First-principles data

r²SCAN predicts that the (100) facet of Ti3Ta2NbC6 in C2/m, no. 12 (14.0 Å thick film) has a DOS near E_F (about ±0.2 eV) of 0.333 states/eV per atom. r2SCAN+SOC gives Ru3Rh in P-6m2, no. 187 a DOS near E_F (about ±0.4 eV) of 0.860 states/eV per atom.